Simulation summary

At the LAK on r²SCAN geometries level, an O atom (bonded to 2 In and 1 Ga; 2.96 Å from the defect) at an O vacancy (charge +2; the missing O was bonded to 2 In and 1 Zn; nearest metals In at 2.5 Å, Zn at 2.6 Å, In at 2.7 Å, Ga at 3.3 Å and Ga at 3.6 Å) in amorphous InGaZnO4 with a low mass density of 4.75 g cm⁻³ (remark: such values missed their lab check; a learned potential made the glass; the structure isn't a minimum in HSE06; includes a lasting rearrangement of the glass) shows a quadrupole coupling C_Q of ¹⁷O of 4.62 MHz.